Simulation summary

According to DFT-r2SCAN, W3HfTa2 [Cmmm, no. 65] (at the lattice parameters of Ta2NbW3) has a mean distance to the nearest neighbour of 2.753 Å and a mean distance from the Hf site to its 8 nearest neighbours of 2.827 Å. At the DFT-r2SCAN level, SrIn2P2 [R-3m] (on the lattice of CaIn2P2) shows a mean distance to the nearest neighbour of 2.676 Å and a mean distance from the Sr site to its 6 nearest neighbours of 3.010 Å. According to DFT-r2SCAN, α-Zn2V2O7 [C2/c] (+1.5% shear strain between [010] and [100]) has a mean distance to the nearest neighbour of 1.741 Å, a shortest distance from Zn to its first shell of neighbours of 1.938 Å and a longest distance from Zn to its first shell of neighbours of 2.096 Å. According to DFT-r2SCAN, Zr2Hf [P6/mmm, no. 191] (-1.5% biaxial (0001) strain at constant perpendicular cell length) has a mean distance to the nearest neighbour of 2.941 Å, a shortest distance from Zr to its first shell of neighbours of 2.848 Å and a longest distance from Zr to its first shell of neighbours of 3.249 Å. At the DFT-r2SCAN level, Sc2CSe [P6_3/mmc, no. 194] (at the lattice parameters of Y2CSe) shows a mean distance to the nearest neighbour of 2.634 Å and a mean distance from the Sc site to its 3 nearest neighbours of 2.517 Å. At the DFT-PBEsol level, t-zirconia (remark: doubtful) shows a mean distance to the nearest neighbour of 2.077 Å. At the DFT-HSE06 level, Zn3CdSe4 [R3m, no. 160] (+2.4% biaxial (11-20) strain at constant perpendicular cell length) shows a mean distance to the nearest neighbour of 2.529 Å, a shortest distance from Cd to its first shell of neighbours of 2.634 Å and a longest distance from Cd to its first shell of neighbours of 2.702 Å. At the DFT-r2SCAN level, TaNi2Al [Fm-3m] (+1% biaxial strain in the (001) plane, other dimensions held) shows a mean distance to the nearest neighbour of 2.587 Å, a shortest distance from Al to its first shell of neighbours of 2.587 Å and a longest distance from Al to its first shell of neighbours of 2.587 Å. According to DFT-r2SCAN, CGe2Si5 [P3m1, no. 156] (sheared by +0.75% between the [11-20] and [1-100] axes) has a mean distance to the nearest neighbour of 2.224 Å, a shortest distance from C to its first shell of neighbours of 2.016 Å and a longest distance from C to its first shell of neighbours of 2.237 Å. At the DFT-r2SCAN level, BiCuO4 [Cmmm] (+1% biaxial strain in the (001) plane, other dimensions held) shows a mean distance to the nearest neighbour of 1.982 Å, a shortest distance from O to its first shell of neighbours of 1.909 Å and a longest distance from O to its first shell of neighbours of 2.383 Å. At the DFT-r2SCAN level, zinc blende gallium arsenide (sheared by +2.25% between the [110] and [001] axes) shows a mean distance to the nearest neighbour of 2.442 Å, a shortest distance from As to its first shell of neighbours of 2.442 Å and a longest distance from As to its first shell of neighbours of 2.467 Å. At the DFT-r2SCAN level, Al2Pt3La [P6/mmm, no. 191] (sheared by +6.75% between the [0001] and [11-20] axes) shows a mean distance to the nearest neighbour of 2.629 Å, a shortest distance from Al to its first shell of neighbours of 2.492 Å and a longest distance from Al to its first shell of neighbours of 2.639 Å. At the DFT-r2SCAN level, CaRhCoP2 [I-4m2] (+3% shear strain between [110] and [001]) shows a mean distance to the nearest neighbour of 2.442 Å, a shortest distance from Rh to its first shell of neighbours of 2.309 Å and a longest distance from Rh to its first shell of neighbours of 2.325 Å. At the r²SCAN+D3(BJ) level, In2Y2Se5S [Cm, no. 8] (uniaxially strained by -4.5% along [001], zero transverse strain) shows a mean distance to the nearest neighbour of 2.610 Å, a shortest distance from Se to its first shell of neighbours of 2.518 Å and a longest distance from Se to its first shell of neighbours of 2.748 Å. According to DFT-r2SCAN, CrTi2 [Cmcm, no. 63] (-1.5% biaxial (001) strain at constant perpendicular cell length) has a mean distance to the nearest neighbour of 2.423 Å, a shortest distance from Cr to its first shell of neighbours of 2.416 Å and a longest distance from Cr to its first shell of neighbours of 2.438 Å. At the DFT-r2SCAN level, ZnIrPt2 [Cmmm, no. 65] (at the lattice parameters of Pt2NiZn) shows a mean distance to the nearest neighbour of 2.629 Å and a mean distance from the Ir site to its 12 nearest neighbours of 2.680 Å. At the DFT-PBEsol level, AgCaI5Br [P1, no. 1] (at the lattice parameters of SrAgI5Br) shows a mean distance to the nearest neighbour of 2.784 Å and a mean distance from the Ca site to its 8 nearest neighbours of 3.405 Å. According to DFT-r2SCAN, NiCoSi2 [P4mm, no. 99] (at the lattice parameters of PtNiSi2) has a mean distance to the nearest neighbour of 2.393 Å and a mean distance from the Co site to its 10 nearest neighbours of 2.602 Å. At the DFT-r2SCAN level, Hg4PbS3Se2 [C2/m, no. 12] (at the lattice parameters of PbCd4S3Se2) shows a mean distance to the nearest neighbour of 2.767 Å and a mean distance from the Hg site to its 6 nearest neighbours of 2.806 Å. According to DFT-r2SCAN, LuCu2 [Fd-3m] (on the lattice of LuIr2) has a mean distance to the nearest neighbour of 2.790 Å and a mean distance from the Cu site to its 6 nearest neighbours of 2.639 Å. According to DFT-r2SCAN, ZrHfSiP [R3m, no. 160] (at the lattice parameters of HfZrAsP) has a mean distance to the nearest neighbour of 2.634 Å and a mean distance from the Si site to its 6 nearest neighbours of 2.742 Å. At the DFT-HSE06 level, Ba4Zr3PbO12 [Im-3m] (+1.6% uniaxial strain along [111], other dimensions held) shows a mean distance to the nearest neighbour of 2.272 Å, a shortest distance from Ba to its first shell of neighbours of 2.974 Å and a longest distance from Ba to its first shell of neighbours of 3.012 Å. According to DFT-r2SCAN, Ga2AgAsTe2 [I-4m2, no. 119] (at the lattice parameters of AgIn2AsTe2) has a mean distance to the nearest neighbour of 2.711 Å and a mean distance from the Ga site to its 4 nearest neighbours of 2.687 Å. According to DFT-r2SCAN, CaLa2Zn [P4/mmm] (+1.6% biaxial strain in the (100) plane, other dimensions held) has a mean distance to the nearest neighbour of 3.377 Å, a shortest distance from Zn to its first shell of neighbours of 3.213 Å and a longest distance from Zn to its first shell of neighbours of 3.213 Å.